Simulation summary

orthorhombic NS (sulfur mononitride) in Cmc2_1, #36
functional: r²SCAN
volume: 19.2 Å³/atom